First-principles data

With DFT-PBEsol, we obtain for trigonal Hg5CdS6 [P31m] a ΔH_mix relative to CdS (P63mc) and HgS (P63mc) of 2.057 meV/atom.